Calculated properties

| crystal | space group | case | method | lowest optical phonon at the zone centre (negative if imaginary) [cm⁻¹] |
|---|---|---|---|---|
| MgCu₂GeTe₄ | #121 | P = 4 GPa | DFT (r2SCAN) | 39.32 |